r²SCAN run on SrYSb in I4/mmm, (001) surface, 8.6 Å film finished: work function φ = 1.99 eV
HSE run on D022 TaPd₃ in I4/mmm, Ir on the Ta site (IrTa), 1 of 9 replaced finished: density of states within about 0.4 eV of the Fermi energy = 0.320 states/eV per atom
GGA-PBEsol run on YAu₈Al₂ in C2/m finished: formation energy from the elements = -0.44 eV per atom
PET-OMat-S (machine-learned potential) run on MnCo₅Ga₆ in Immm, neutral Mn antisite on the Co site (MnCo) (site 2 of 3), 24-atom cell, μi = μi(pure element) finished: E_f = 0.55 eV
r2SCAN+D3(BJ)-ATM run on MgZnO₂ in P4̄m2 finished: mean atomic volume = 11.7 Å³/atom
PET-OMat-S (machine-learned potential) run on V₂MoAu in P4/mmm finished: min. optical phonon freq. at Γ (imag. as negative) = 109.6 cm^-1
HSE run on VOF (vanadium(III) oxyfluoride) in Pnma, (100) surface plane, t_film = 10.5 Å finished: surface energy per unit area = 0.75 J m⁻²
GGA-PBEsol run on HfTa3C2As2 in P3m1, (11-20) surface, 5.0 Å film finished: surface energy per unit area = 2.55 J m⁻²
optB88-vdW run on Ca₃PdNi in P2₁/m finished: mean atomic volume = 24.4 Å³/atom
optB88-vdW run on TiTaC(112̄0) surface in P3m1, t_film = 6.1 Å finished: work function φ = 3.06 eV
HSE run on Zr5AlC2 in P-6m2 finished: density of states within about 0.4 eV of the Fermi energy = 0.326 states/eV per atom
HSE run on CaAgGe₂(010) surface in P2₁/m, t_film = 4.2 Å (remark: doubtful: it includes the strain energy of another functional's geometry) finished: surface energy per unit area = 0.82 J m⁻²
optB88-vdW run on Pb₂SnSeTe₂ in P1, neutral Sn antisite on the Te site (SnTe) (site 1 of 4), 24-atom cell, μi = μi(pure element) (remark: doubtful: it includes the strain energy of another functional's geometry) finished: E_f = 1.53 eV
PET-MAD-S 1.6 (machine-learned potential) run on Pb4Se3Te in I4/mmm, neutral Pb-on-Se antisite (site 2 of 2), 40-atom cell, from the pure elements finished: E_f = 2.48 eV
HSE run on La₂Se₃ (lanthanum(III) selenide) in R3̄c, (0001) surface plane, t_film = 9.8 Å finished: surface energy per unit area = 0.25 J m⁻²
HSE run on PdNiCuIn2 in P3m1, (11-20) surface, 6.4 Å film (remark: doubtful: it includes the strain energy of another functional's geometry) finished: surface energy per unit area = 1.04 J m⁻²